Relaxed structures from a DFT study of S on O's site near the interface of amorphous Al2O3 on monolayer MoS2

They can include metastable forms and reference structures, such as a clean host or a free molecule. Learned potentials proposed many of the starting structures, and made any amorphous part.

A periodic cell (Al60H8Mo16O93S33, charge +2), relaxed in r2SCAN+rVV10:
210
Lattice="12.6898 0 0 0 10.9897 0 0 0 19.6064" pbc="T T T"
S 3.846 1.454 1.539
S 7.021 1.452 1.539
S 10.197 1.453 1.548
S 5.436 4.19 1.522
S 8.612 4.199 1.531
S 11.79 4.201 1.535
S 3.856 6.947 1.503
S 0.678 6.957 1.522
S 7.03 6.954 1.519
S 10.191 6.962 1.529
S 2.265 9.7 1.541
S 5.438 9.701 1.53
S 8.61 9.704 1.533
S 0.654 1.459 1.622
S 2.261 4.202 1.561
S 11.758 9.7 1.559
Mo 2.268 0.539 3.103
Mo 5.433 0.537 3.094
Mo 8.603 0.538 3.095
Mo 11.764 0.528 3.122
Mo 0.677 3.306 3.131
Mo 3.853 3.286 3.097
Mo 7.021 3.289 3.086
Mo 10.197 3.297 3.094
Mo 2.273 6.046 3.078
Mo 5.442 6.027 3.061
Mo 8.608 6.034 3.077
Mo 11.778 6.042 3.077
Mo 0.667 8.78 3.087
Mo 3.862 8.768 3.078
Mo 7.022 8.788 3.081
Mo 10.183 8.786 3.101
S 3.857 1.454 4.647
S 7.018 1.459 4.648
S 10.186 1.465 4.648
S 2.282 4.23 4.65
S 5.444 4.208 4.636
S 8.606 4.209 4.644
S 11.77 4.231 4.628
S 3.874 6.939 4.604
S 0.679 6.951 4.629
S 7.019 6.95 4.623
S 10.19 6.952 4.633
S 2.272 9.669 4.615
S 5.438 9.691 4.641
S 0.673 1.455 4.665
S 8.598 9.698 4.653
S 11.771 9.682 4.663
H 2.038 10.861 6.517
H 8.282 6.916 6.768
H 8.684 1.663 7.004
O 11.279 3.528 7.232
H 3.147 2.344 7.35
O 2.19 2.703 7.367
O 2.12 0.046 7.464
S 2.827 7.663 7.501
O 4.72 2.076 7.729
O 11.518 6.511 7.683
O 8.524 6.823 7.699
O 10.362 9.15 7.666
O 12.164 0.702 7.806
O 9.251 1.592 7.773
O 0.446 8.939 7.863
Al 10.988 2.046 8.03
O 6.701 4.538 8.026
O 3.944 4.817 8.018
O 0.973 5.338 8.022
O 5.108 10.016 8.134
Al 1.146 1.458 8.24
Al 11.943 4.793 8.185
Al 0.489 7.125 8.204
Al 10.139 7.533 8.207
Al 11.746 9.966 8.264
Al 5.294 3.598 8.395
Al 2.272 4.209 8.358
Al 2.057 9.528 8.411
Al 5.316 0.673 8.614
O 5.779 7.153 8.601
Al 7.202 6.032 8.666
Al 4.176 6.412 8.724
O 6.861 1.288 9.194
O 0.348 2.827 9.22
Al 5.643 8.82 9.257
Al 8.606 1.577 9.491
O 2.163 1.183 9.673
O 10.557 2.045 9.774
O 11.469 4.777 9.893
O 10.058 7.261 9.918
O 0.129 7.33 9.953
O 11.905 9.996 10.044
O 2.626 3.903 10.052
O 9.267 0.085 10.219
O 5.221 3.462 10.194
O 2.002 9.725 10.163
O 6.891 9.355 10.344
O 4.8 0.579 10.403
O 3.725 6.248 10.439
O 7.627 6.192 10.371
Al 1.616 2.6 10.597
O 7.992 2.707 10.733
Al 11.715 3.127 10.699
O 4.553 8.701 10.689
Al 10.989 0.317 10.842
Al 11.457 6.359 10.752
Al 3.068 0.236 10.87
Al 6.198 2.006 10.873
Al 0.462 8.855 10.892
Al 3.982 4.541 11.087
Al 8.181 10.151 11.193
O 12.389 1.283 11.379
Al 8.906 7.214 11.361
Al 3.402 7.661 11.544
Al 5.546 10.031 11.646
O 0.511 3.39 11.802
Al 6.808 5.691 11.83
O 9.16 8.886 11.915
O 6.971 0.286 11.99
O 1.719 7.968 12.043
O 2.514 1.752 12.072
O 10.54 3.516 12.104
O 10.17 6.228 12.106
Al 8.801 3.225 12.162
O 5.274 5.058 12.29
O 12.513 5.782 12.252
O 12.027 8.511 12.342
O 3.802 10.404 12.336
O 5.78 2.365 12.632
O 2.848 4.459 12.589
O 10.515 10.895 12.562
O 7.647 4.406 12.766
O 7.687 6.89 12.796
Al 0.634 1.692 12.852
Al 0.974 4.538 13.086
Al 10.909 4.978 13.113
Al 0.44 7.24 13.119
O 6.116 9.127 13.123
Al 10.546 9.194 13.123
O 3.977 7.223 13.238
O 8.731 1.883 13.273
Al 6.994 1.311 13.624
Al 3.152 2.779 13.572
O 1.296 0.125 13.676
Al 10.246 1.15 13.745
Al 6.017 3.891 13.705
Al 3.042 10.89 13.793
Al 3.369 5.686 13.969
O 11.938 1.639 14.105
O 1.427 2.945 14.11
Al 8.053 5.79 14.149
O 1.547 5.979 14.106
Al 4.852 8.481 14.124
O 12.152 4.439 14.327
O 9.595 4.867 14.341
O 4.274 3.956 14.466
O 9.406 8.704 14.531
O 3.664 1.346 14.601
O 12.065 7.225 14.659
O 6.78 2.676 14.846
O 6.483 5.324 14.848
Al 7.468 9.186 14.783
O 6.919 10.944 14.802
O 3.569 9.562 14.863
O 11.647 9.82 14.863
Al 0.176 0.07 15.035
O 9.742 0.512 15.265
Al 12.553 2.918 15.394
O 5.974 8.311 15.463
Al 12.686 5.728 15.682
O 3.616 5.959 15.785
O 8.404 6.636 15.765
Al 10.06 7.217 15.808
Al 12.499 8.457 15.957
Al 9.863 4.428 16.068
Al 9.985 9.885 16.065
O 0.467 1.365 16.239
Al 4.385 4.415 16.227
O 1.08 9.735 16.176
Al 4.031 1.509 16.349
O 10.762 2.905 16.264
O 10.958 5.765 16.427
O 0.634 4.201 16.489
Al 2.823 9.6 16.455
O 8.197 9.697 16.47
Al 6.964 2.828 16.611
Al 7.037 5.582 16.628
O 0.93 7.092 16.614
Al 7.014 0.095 16.655
Al 9.803 1.49 16.721
O 3.314 3.083 16.784
O 8.284 4.2 16.807
O 10.876 8.446 16.785
O 5.676 1.382 16.869
O 5.849 4.165 17.084
Al 2.604 6.69 17.086
O 2.986 0.263 17.161
O 8.104 1.513 17.169
Al 5.51 8.162 17.161
O 3.59 8.23 17.29
O 10.53 0.089 17.532
Al 1.335 0.83 17.646
Al 1.944 3.889 17.599
O 6.272 6.752 17.694
O 5.886 9.872 17.677
H 11.293 10.963 18.119
O 2.594 5.362 18.193
H 5.255 10.357 18.219
O 1.499 2.412 18.54
H 0.456 9.898 18.716
O 0.429 10.856 18.765
H 0.976 2.431 19.354

A periodic cell (Al60H8Mo16O93S33), relaxed in r2SCAN+rVV10:
210
Lattice="12.6898 0 0 0 10.9897 0 0 0 19.6064" pbc="T T T"
S 3.777 1.555 1.501
S 6.953 1.551 1.503
S 10.125 1.555 1.52
S 2.184 4.305 1.513
S 5.369 4.289 1.48
S 8.544 4.3 1.496
S 11.717 4.304 1.501
S 0.605 7.066 1.486
S 3.788 7.051 1.467
S 6.965 7.056 1.484
S 10.118 7.065 1.497
S 2.198 9.802 1.511
S 5.37 9.803 1.496
S 8.54 9.803 1.506
S 11.678 9.801 1.536
S 0.574 1.564 1.597
Mo 2.201 6.148 3.039
Mo 5.375 6.126 3.023
Mo 8.54 6.133 3.049
Mo 11.711 6.146 3.042
Mo 3.795 8.872 3.045
Mo 2.2 0.646 3.071
Mo 5.363 0.64 3.061
Mo 8.532 0.639 3.068
Mo 11.691 0.633 3.1
Mo 0.604 3.413 3.096
Mo 3.784 3.39 3.056
Mo 6.953 3.388 3.054
Mo 10.129 3.399 3.066
Mo 0.596 8.884 3.061
Mo 6.954 8.885 3.054
Mo 10.111 8.884 3.08
S 0.605 1.563 4.647
S 3.785 1.561 4.619
S 6.944 1.561 4.624
S 10.112 1.571 4.631
S 2.211 4.336 4.621
S 5.37 4.309 4.606
S 8.535 4.307 4.619
S 11.705 4.344 4.612
S 3.808 7.034 4.573
S 6.947 7.045 4.601
S 10.122 7.045 4.615
S 0.609 7.05 4.607
S 2.202 9.779 4.593
S 5.365 9.793 4.615
S 8.523 9.798 4.633
S 11.704 9.784 4.645
H 2.054 10.843 6.539
H 8.313 6.859 6.789
H 8.708 1.589 7.02
O 11.273 3.51 7.284
H 3.144 2.336 7.369
O 2.189 2.694 7.399
O 2.116 0.03 7.49
S 2.817 7.651 7.555
O 11.518 6.502 7.727
O 8.53 6.801 7.731
O 10.344 9.143 7.73
O 9.256 1.556 7.806
O 4.72 2.074 7.779
O 12.166 0.685 7.852
O 0.435 8.926 7.9
Al 10.986 2.026 8.055
O 6.712 4.523 8.074
O 3.955 4.812 8.051
O 0.969 5.32 8.062
O 5.136 10.018 8.148
Al 11.935 4.782 8.21
Al 0.496 7.11 8.233
Al 10.138 7.522 8.243
Al 1.15 1.446 8.265
Al 11.736 9.951 8.296
Al 5.302 3.592 8.43
Al 2.281 4.203 8.374
Al 2.045 9.513 8.435
Al 5.325 0.669 8.639
O 5.789 7.145 8.621
Al 7.206 6.02 8.698
Al 4.181 6.41 8.749
O 6.869 1.275 9.231
O 0.359 2.801 9.269
Al 5.658 8.817 9.261
Al 8.613 1.559 9.52
O 2.178 1.172 9.695
O 10.561 2.024 9.806
O 11.481 4.758 9.93
O 10.053 7.229 9.956
O 0.131 7.313 9.988
O 2.64 3.893 10.07
O 11.904 9.977 10.083
O 5.241 3.46 10.237
O 1.996 9.719 10.19
O 9.27 0.069 10.261
O 4.807 0.57 10.432
O 7.613 6.177 10.411
O 6.902 9.339 10.363
O 3.751 6.231 10.47
Al 1.637 2.589 10.621
Al 11.733 3.103 10.721
O 4.558 8.701 10.68
O 8.004 2.692 10.762
Al 11.465 6.339 10.781
Al 3.074 0.217 10.886
Al 10.991 0.3 10.873
Al 6.207 1.991 10.907
Al 0.463 8.84 10.918
Al 3.997 4.52 11.109
Al 8.183 10.131 11.224
O 12.383 1.266 11.418
Al 8.908 7.185 11.399
Al 3.413 7.666 11.54
Al 5.554 10.011 11.664
O 0.528 3.368 11.836
Al 6.803 5.669 11.878
O 9.163 8.864 11.947
O 6.975 0.278 12.01
O 2.518 1.724 12.1
O 10.555 3.497 12.133
O 10.188 6.213 12.148
O 1.732 7.958 12.054
Al 8.813 3.209 12.19
O 12.532 5.759 12.287
O 3.801 10.368 12.341
O 5.261 5.051 12.363
O 12.044 8.484 12.38
O 2.875 4.402 12.599
O 10.527 10.864 12.597
O 5.776 2.352 12.669
O 7.649 4.378 12.789
O 7.704 6.863 12.831
Al 0.65 1.676 12.875
Al 1.009 4.516 13.116
Al 10.931 4.955 13.142
Al 0.484 7.212 13.145
O 6.132 9.115 13.135
Al 10.556 9.16 13.146
O 4.004 7.228 13.202
O 8.744 1.86 13.291
Al 3.176 2.76 13.616
O 1.303 0.1 13.693
Al 7 1.3 13.653
Al 10.256 1.129 13.768
Al 6.006 3.869 13.78
Al 3.05 10.855 13.797
Al 3.469 5.654 13.931
O 11.947 1.622 14.131
O 1.442 2.919 14.144
O 1.617 5.949 14.103
Al 4.878 8.451 14.127
Al 8.073 5.757 14.171
O 12.177 4.424 14.364
O 9.608 4.824 14.363
O 4.255 3.946 14.546
O 3.694 1.299 14.599
O 9.433 8.652 14.557
O 12.141 7.203 14.693
Al 7.469 9.184 14.782
O 6.934 10.938 14.826
O 6.791 2.648 14.875
O 6.511 5.303 14.859
O 3.593 9.533 14.867
O 11.651 9.8 14.905
Al 0.195 0.035 15.057
O 9.752 0.496 15.287
Al 12.553 2.89 15.419
O 5.998 8.298 15.472
Al 12.683 5.701 15.722
O 3.747 6.072 15.684
O 8.411 6.584 15.804
Al 10.034 7.21 15.864
Al 12.519 8.427 15.992
Al 9.844 4.41 16.1
O 1.117 9.68 16.143
Al 10.006 9.869 16.089
O 0.482 1.335 16.259
Al 4.066 1.455 16.344
O 10.762 2.89 16.293
Al 4.252 4.47 16.402
O 10.954 5.751 16.443
O 0.619 4.174 16.542
Al 2.851 9.579 16.458
O 8.222 9.664 16.475
Al 6.94 2.796 16.638
Al 7.005 5.536 16.637
Al 7.042 0.064 16.674
O 0.963 7.03 16.67
Al 9.809 1.466 16.751
O 3.28 2.968 16.757
O 8.265 4.166 16.837
O 10.895 8.419 16.816
O 5.694 1.339 16.9
Al 2.682 6.693 16.974
O 5.807 4.132 17.08
O 3.002 0.223 17.168
O 8.112 1.49 17.193
Al 5.537 8.134 17.167
O 3.614 8.221 17.301
O 10.544 0.061 17.546
Al 1.955 3.791 17.583
Al 1.364 0.804 17.662
O 6.25 6.706 17.7
O 5.919 9.833 17.691
O 2.919 5.207 17.874
H 11.323 10.91 18.115
H 5.349 10.289 18.319
O 1.513 2.373 18.565
O 0.379 10.826 18.689
H 0.591 9.946 19
H 1.02 2.354 19.407

A periodic cell (Al60H8Mo16O93S33), relaxed in r2SCAN+rVV10:
210
Lattice="12.6898 0 0 0 10.9897 0 0 0 19.6064" pbc="T T T"
S 3.797 1.484 1.512
S 6.976 1.482 1.51
S 10.149 1.485 1.526
S 2.212 4.238 1.519
S 5.391 4.219 1.488
S 8.566 4.229 1.502
S 11.74 4.235 1.504
S 0.63 6.998 1.492
S 3.81 6.981 1.472
S 6.987 6.985 1.489
S 10.141 6.996 1.5
S 2.217 9.734 1.513
S 5.392 9.734 1.501
S 8.563 9.735 1.51
S 11.704 9.733 1.543
S 0.6 1.49 1.601
Mo 2.224 6.079 3.046
Mo 5.397 6.057 3.03
Mo 11.734 6.077 3.046
Mo 3.811 8.804 3.048
Mo 2.221 0.57 3.083
Mo 5.387 0.569 3.068
Mo 8.556 0.57 3.075
Mo 11.716 0.565 3.107
Mo 0.628 3.342 3.097
Mo 3.806 3.321 3.065
Mo 6.976 3.318 3.061
Mo 10.152 3.329 3.07
Mo 8.564 6.064 3.053
Mo 0.624 8.816 3.069
Mo 6.977 8.815 3.057
Mo 10.135 8.815 3.083
S 3.805 1.487 4.626
S 6.968 1.491 4.63
S 10.136 1.503 4.637
S 5.392 4.241 4.613
S 8.56 4.239 4.624
S 2.231 4.267 4.625
S 11.731 4.273 4.612
S 0.632 6.982 4.613
S 3.829 6.968 4.58
S 6.971 6.976 4.605
S 10.145 6.976 4.618
S 2.226 9.709 4.611
S 5.385 9.72 4.618
S 8.546 9.727 4.637
S 11.729 9.715 4.65
S 0.63 1.495 4.654
H 8.3 6.861 6.788
H 8.727 1.573 7.016
H 2.988 0.289 7.126
O 11.256 3.531 7.292
O 2.104 0.031 7.423
H 3.145 2.401 7.374
O 2.179 2.72 7.4
S 2.798 7.656 7.544
O 11.498 6.531 7.726
O 8.51 6.821 7.732
O 10.325 9.169 7.738
O 9.264 1.565 7.811
O 4.692 2.075 7.791
O 12.177 0.699 7.864
O 0.42 8.953 7.899
Al 10.994 2.044 8.062
O 6.679 4.551 8.085
O 3.929 4.822 8.056
O 0.945 5.344 8.062
Al 11.91 4.813 8.209
Al 0.478 7.136 8.23
Al 10.117 7.547 8.245
O 5.045 10.062 8.158
Al 1.15 1.459 8.26
Al 11.722 9.97 8.3
Al 5.276 3.609 8.438
Al 2.247 4.226 8.388
Al 2.035 9.53 8.401
O 5.763 7.178 8.61
Al 5.329 0.696 8.674
Al 7.181 6.05 8.7
Al 4.162 6.423 8.746
O 6.87 1.302 9.232
O 0.356 2.821 9.266
Al 5.615 8.846 9.253
Al 8.617 1.587 9.523
O 2.187 1.207 9.691
O 10.556 2.047 9.81
O 11.469 4.782 9.931
O 10.037 7.247 9.958
O 0.115 7.335 9.985
O 2.621 3.922 10.08
O 11.889 9.996 10.086
O 5.222 3.468 10.242
O 1.98 9.743 10.165
O 9.262 0.095 10.265
O 6.873 9.388 10.331
O 4.804 0.591 10.449
O 7.589 6.21 10.413
O 3.745 6.25 10.47
Al 1.627 2.609 10.627
Al 11.725 3.129 10.723
O 4.538 8.725 10.68
O 7.999 2.719 10.764
Al 11.452 6.363 10.784
Al 3.058 0.232 10.882
Al 10.984 0.321 10.879
Al 6.208 2.016 10.923
Al 0.454 8.862 10.911
Al 3.984 4.539 11.114
Al 8.163 10.153 11.212
O 12.381 1.286 11.416
Al 8.894 7.206 11.401
Al 3.401 7.684 11.542
Al 5.535 10.043 11.66
O 0.516 3.391 11.839
Al 6.79 5.694 11.883
O 9.141 8.889 11.939
O 6.966 0.306 12.006
O 1.719 7.982 12.05
O 2.507 1.746 12.101
O 10.547 3.523 12.133
Al 8.806 3.234 12.195
O 10.175 6.237 12.152
O 12.52 5.782 12.288
O 3.779 10.386 12.338
O 5.25 5.069 12.364
O 12.03 8.504 12.378
O 2.864 4.424 12.604
O 10.519 10.884 12.599
O 5.772 2.375 12.677
O 7.639 4.402 12.789
O 7.692 6.886 12.835
Al 0.639 1.697 12.878
Al 0.997 4.539 13.12
Al 10.922 4.979 13.145
Al 0.471 7.237 13.146
O 6.118 9.14 13.119
Al 10.54 9.18 13.143
O 3.993 7.249 13.203
O 8.738 1.881 13.291
Al 3.163 2.782 13.62
O 1.291 0.123 13.69
Al 6.996 1.321 13.658
Al 10.247 1.147 13.773
Al 5.997 3.889 13.786
Al 3.037 10.877 13.797
Al 3.457 5.676 13.935
O 11.936 1.645 14.131
O 1.43 2.94 14.148
O 1.606 5.975 14.101
Al 4.873 8.476 14.12
Al 8.064 5.778 14.174
O 12.167 4.446 14.367
O 9.598 4.842 14.366
O 4.246 3.966 14.549
O 3.683 1.32 14.599
O 9.417 8.673 14.552
O 12.125 7.221 14.696
Al 7.47 9.202 14.787
O 6.927 10.954 14.825
O 6.787 2.669 14.88
O 6.502 5.323 14.861
O 3.594 9.559 14.865
O 11.633 9.822 14.909
Al 0.189 0.046 15.057
O 9.738 0.518 15.29
Al 12.542 2.906 15.422
O 5.994 8.317 15.463
Al 12.67 5.719 15.728
O 3.734 6.09 15.687
O 8.403 6.604 15.804
Al 10.028 7.226 15.864
Al 12.509 8.445 15.998
Al 9.834 4.426 16.103
O 1.117 9.687 16.105
Al 9.999 9.889 16.091
O 0.471 1.348 16.261
Al 4.054 1.474 16.344
O 10.752 2.907 16.297
Al 4.24 4.489 16.408
O 10.942 5.766 16.447
O 0.608 4.19 16.545
Al 2.842 9.598 16.453
O 8.214 9.683 16.477
Al 6.931 2.815 16.643
Al 6.995 5.555 16.639
Al 7.033 0.083 16.674
O 0.95 7.045 16.674
Al 9.8 1.482 16.757
O 3.268 2.986 16.761
O 8.254 4.186 16.841
O 10.883 8.436 16.816
O 5.684 1.358 16.898
Al 2.67 6.713 16.977
O 5.797 4.151 17.081
O 2.99 0.242 17.166
O 8.102 1.508 17.198
Al 5.526 8.154 17.159
O 3.604 8.24 17.296
O 10.534 0.075 17.547
Al 1.944 3.811 17.588
Al 1.355 0.827 17.666
O 6.237 6.727 17.696
O 5.907 9.852 17.683
O 2.909 5.226 17.876
H 11.31 10.904 18.115
H 5.337 10.306 18.314
O 1.503 2.393 18.572
O 0.363 10.802 18.633
H 0.654 10.065 19.171
H 1.011 2.374 19.414

A periodic cell (Al60H8Mo16O93S33), relaxed in HSE06+D3(BJ):
210
Lattice="12.6898 0 0 0 10.9897 0 0 0 19.6064" pbc="T T T"
S 5.412 4.33 1.545
S 3.83 7.089 1.535
S 7.007 7.094 1.549
S 0.621 1.608 1.643
S 3.821 1.598 1.561
S 6.997 1.593 1.565
S 10.168 1.595 1.58
S 2.229 4.346 1.574
S 8.587 4.339 1.559
S 11.76 4.345 1.564
S 0.65 7.104 1.552
S 10.162 7.104 1.56
S 2.237 9.841 1.572
S 5.414 9.843 1.556
S 8.583 9.842 1.567
S 11.724 9.84 1.597
Mo 2.243 0.688 3.108
Mo 5.406 0.68 3.101
Mo 8.576 0.679 3.108
Mo 11.737 0.674 3.135
Mo 3.826 3.43 3.098
Mo 6.996 3.428 3.097
Mo 10.172 3.438 3.108
Mo 0.647 3.452 3.134
Mo 2.244 6.187 3.087
Mo 5.417 6.166 3.07
Mo 8.584 6.173 3.092
Mo 11.754 6.185 3.087
Mo 0.638 8.923 3.105
Mo 3.838 8.913 3.087
Mo 6.997 8.926 3.096
Mo 10.155 8.923 3.121
S 3.827 1.601 4.636
S 6.988 1.6 4.644
S 10.157 1.608 4.648
S 5.411 4.348 4.629
S 8.579 4.346 4.641
S 2.252 4.372 4.643
S 11.75 4.381 4.635
S 0.651 7.09 4.632
S 3.85 7.078 4.602
S 6.991 7.086 4.623
S 10.166 7.085 4.636
S 2.245 9.823 4.612
S 5.408 9.834 4.635
S 0.648 1.603 4.66
S 8.567 9.838 4.653
S 11.747 9.827 4.663
H 2.068 10.827 6.559
H 8.278 6.894 6.806
H 8.712 1.61 7.03
O 11.272 3.492 7.294
H 3.137 2.323 7.394
O 2.187 2.674 7.417
O 2.098 0.005 7.508
S 2.79 7.631 7.565
O 11.508 6.477 7.735
O 8.51 6.801 7.737
O 10.342 9.117 7.742
O 9.254 1.555 7.815
O 4.717 2.068 7.79
O 12.158 0.668 7.863
O 0.417 8.902 7.908
Al 10.987 2.014 8.068
O 6.683 4.53 8.079
O 3.934 4.802 8.063
O 0.959 5.301 8.072
O 5.138 10.019 8.138
Al 11.93 4.76 8.22
Al 0.481 7.087 8.242
Al 10.132 7.499 8.248
Al 1.14 1.427 8.276
Al 11.727 9.932 8.304
Al 5.286 3.587 8.439
Al 2.266 4.184 8.387
Al 2.019 9.489 8.445
Al 5.32 0.663 8.643
O 5.764 7.142 8.62
Al 7.183 6.021 8.7
Al 4.162 6.399 8.756
O 6.861 1.269 9.235
O 0.353 2.785 9.271
Al 5.633 8.814 9.253
Al 8.607 1.543 9.523
O 2.159 1.154 9.707
O 10.556 2 9.813
O 11.473 4.733 9.933
O 10.039 7.195 9.954
O 0.109 7.294 9.989
O 2.631 3.872 10.075
O 11.899 9.969 10.086
O 5.232 3.45 10.24
O 1.977 9.701 10.192
O 9.26 0.052 10.254
O 4.794 0.552 10.427
O 7.59 6.173 10.41
O 6.874 9.337 10.354
O 3.733 6.218 10.471
Al 1.628 2.572 10.627
Al 11.727 3.081 10.726
O 4.533 8.694 10.666
O 8.004 2.682 10.754
Al 11.448 6.315 10.778
Al 3.063 0.197 10.88
Al 10.982 0.291 10.867
Al 6.209 1.986 10.9
Al 0.445 8.819 10.915
Al 3.986 4.507 11.104
Al 8.166 10.115 11.209
O 12.365 1.265 11.42
Al 8.897 7.163 11.395
Al 3.391 7.66 11.528
Al 5.542 10.011 11.642
O 0.521 3.354 11.834
Al 6.789 5.659 11.874
O 9.145 8.847 11.926
O 6.968 0.269 11.993
O 1.71 7.94 12.041
O 2.506 1.709 12.101
O 10.546 3.482 12.124
O 10.176 6.195 12.143
Al 8.807 3.198 12.184
O 12.514 5.736 12.276
O 3.787 10.356 12.33
O 5.246 5.045 12.356
O 12.028 8.463 12.37
O 5.782 2.341 12.65
O 2.864 4.383 12.589
O 10.514 10.845 12.58
O 7.637 4.364 12.767
O 7.696 6.844 12.821
Al 0.638 1.669 12.872
Al 0.995 4.502 13.11
Al 10.923 4.936 13.126
Al 0.465 7.189 13.125
O 6.121 9.11 13.107
Al 10.54 9.143 13.123
O 3.986 7.226 13.185
O 8.742 1.845 13.273
Al 6.998 1.292 13.626
Al 3.153 2.754 13.606
O 1.286 0.097 13.68
Al 10.25 1.111 13.747
Al 5.996 3.851 13.758
Al 3.031 10.863 13.774
Al 3.461 5.642 13.9
O 11.933 1.609 14.119
O 1.424 2.91 14.135
Al 8.067 5.73 14.148
O 1.606 5.938 14.072
Al 4.856 8.462 14.092
O 12.165 4.41 14.349
O 9.597 4.795 14.337
O 4.247 3.929 14.52
O 9.419 8.638 14.528
O 3.678 1.296 14.577
O 12.121 7.183 14.67
Al 7.446 9.18 14.746
O 6.784 2.633 14.848
O 6.504 5.281 14.833
O 3.579 9.54 14.838
O 6.919 10.93 14.791
O 11.636 9.787 14.882
Al 0.182 0.018 15.041
O 9.739 0.479 15.259
Al 12.53 2.874 15.404
O 5.978 8.295 15.43
Al 12.66 5.685 15.702
O 3.73 6.047 15.65
O 8.411 6.555 15.77
Al 10.027 7.192 15.822
Al 12.501 8.412 15.963
Al 9.825 4.396 16.073
O 1.102 9.659 16.098
Al 9.987 9.849 16.05
O 0.462 1.321 16.244
Al 4.05 1.444 16.317
O 10.738 2.874 16.272
Al 4.244 4.455 16.365
O 10.935 5.733 16.415
Al 2.828 9.571 16.422
O 8.202 9.653 16.43
O 0.597 4.157 16.522
Al 7.026 0.053 16.631
Al 6.925 2.781 16.605
Al 6.993 5.516 16.604
O 0.945 7.012 16.635
Al 9.79 1.446 16.719
O 3.27 2.959 16.728
O 8.248 4.149 16.811
O 10.875 8.4 16.779
O 5.678 1.322 16.866
Al 2.663 6.676 16.929
O 5.794 4.115 17.049
O 2.98 0.215 17.136
Al 5.519 8.12 17.119
O 8.094 1.474 17.158
O 3.594 8.206 17.25
O 10.519 0.042 17.516
Al 1.945 3.783 17.545
Al 1.352 0.808 17.644
O 6.235 6.695 17.648
O 5.909 9.81 17.656
O 2.899 5.199 17.837
H 11.296 10.888 18.079
H 5.359 10.256 18.303
O 1.519 2.376 18.548
O 0.364 10.821 18.647
H 0.654 10.08 19.173
H 1.042 2.358 19.393
